First-principles data

compound  space group  case  expt.  theory  remark  E_f [eV/atom]
tetragonal V₆IrCo  I4/mmm, tetragonal  -  -  GGA-PBEsol  -  -0.25
orthorhombic InGeTe₂  Imma, orthorhombic  -  -  GGA-PBEsol  -  -0.17
Ba2ZnO3  P-3m1  -  -  RPA@r²SCAN  doubtful: it includes the strain energy of another functional's geometry  -2.18
cubic TiIr₂  Fd3̄m, cubic  -  -  r²SCAN+D3(BJ)-ATM  -  -0.41
tetragonal Tl₂HCl  P4/mmm, tetragonal  -  -  DFT-LDA  -  -0.28
orthorhombic VNb₂WSe₈  Pmm2, orthorhombic  -  -  r²SCAN+D3(BJ)  -  -0.85
orthorhombic CsTlF₂  Amm2, orthorhombic  -  -  DFT-LDA  -  -2.25
Cr2FeCo9N3  P-3m1  -  -  r2SCAN meta-GGA  -  0.00
monoclinic La₃Co₂Zn₂  C2/m, monoclinic  -  -  r2SCAN meta-GGA  doubtful: it includes the strain energy of another functional's geometry  -0.14
beta-tin selenide  -  -  formation enthalpy -94.5 kJ/mol (β, 298 K)  rev-vdW-DF2  -  -0.47
trigonal Ta₂Pt₂Se₅Te₃  P3m1, trigonal  -  -  optB88-vdW  doubtful: it includes the strain energy of another functional's geometry  -0.38
monoclinic VWRu₂Ni₄Si₁₀  C2, monoclinic  -  -  optB88-vdW  doubtful: it includes the strain energy of another functional's geometry  -0.22
Ag3BiGa2Se6  I-4  -  -  PET-MAD-S 1.6 (machine-learned potential)  -  -0.41
C16H10HgN4O2  P-1  -  -  r²SCAN+D3(BJ)  -  -0.10
tetragonal Sc₄RuCo  P4/mmm, tetragonal  -  -  optPBE-vdW  -  -0.38
Au3Sn  Fm-3m  -  -  GGA-PBEsol  -  -0.04
monoclinic Li₂US₃  C2/m, monoclinic  -  -  HSE06 hybrid DFT  doubtful: it includes the strain energy of another functional's geometry  -1.70
trigonal SiP₂O₆F₂  P3̄, trigonal  -  -  optPBE-vdW  doubtful: it includes the strain energy of another functional's geometry  -2.52
orthorhombic LiAlTi₂O₆  Pmm2, orthorhombic  -  -  SevenNet-l3i5 (machine-learned potential)  doubtful: it relaxed to a cell whose proportions differ from the given one's by over 8%  -2.70
MgGeO3  R-3  R-3 order with 62% unlike pairs  MgGeO3 (phase not stated): formation enthalpy -1208.3 kJ/mol (298 K)  r2SCAN meta-GGA  -  -2.23
rhombohedral Sb₄S₃  R3̄m, rhombohedral  -  -  r²SCAN+rVV10  -  -0.19
trigonal TiV₃In₂B₂  P3m1, trigonal  -  -  GGA-PBEsol  -  -0.30
orthorhombic Mg₃Pt₃Al₂  Immm, orthorhombic  -  -  PET-OMat-S (machine-learned potential)  -  -0.77
rhombohedral cadmium metastannate  R3̄c, rhombohedral  -  -  LAK  doubtful: it includes the strain energy of another functional's geometry  -1.75
hexagonal Hf₄AuGeC₂  P6̄m2, hexagonal  -  -  GGA-PBEsol  -  -0.83
MnAg4Sn  R3m  -  -  BEEF-vdW  doubtful: it includes the strain energy of another functional's geometry  0.25
orthorhombic BaGdGe₂  Cmcm, orthorhombic  -  -  HSE06 hybrid DFT  doubtful: it includes the strain energy of another functional's geometry  -0.73
rhombohedral YIn₃AlN₅  R3m, rhombohedral  -  -  r2SCAN meta-GGA  -  -0.59
monoclinic CaLu₂TiP₄  P2/m, monoclinic  -  -  r2SCAN meta-GGA  -  -1.43
TaNb2ReS8  P-6m2  -  -  rev-vdW-DF2  -  -1.02
Ag2Te2S  C2/m  -  -  GGA-PBEsol  -  0.03
HfWO5  C2/m  Cm order with 86% unlike pairs  -  r2SCAN meta-GGA  -  -2.95